Simulation summary

| Compound | Space group | System | Method | Remark | Net moment [μB/atom] |
|---|---|---|---|---|---|
| Mn2Fe2In3Ga | Fmmm, #69 | - | GGA-PBEsol | not the ground state | 1.25 |
| Fr2Mn2BrCl5 | Amm2, #38 | - | MVS | not the ground state | 1.00 |
| LiRuF6 | P312, #149 | biaxial ε_∥ = +1.2%, (0001) plane | HSE06 | - | 0.38 |
| Mn2CdZnO4 | I-42m, #121 | - | LDA | not the ground state | 1.23 |